According to HSE06 on r2SCAN+rVV10 geometries, a substrate-free HfO2 film with a thickness of 8 cation layers, cut parallel to the (011) plane of the polar Pca21 crystal (c as the polar axis, unpassivated) (remark: not checked against measurements) has a polymorph energy of the bulk from which the slab was cut, measured from the monoclinic (P21/c) bulk of 72.4 meV per cation.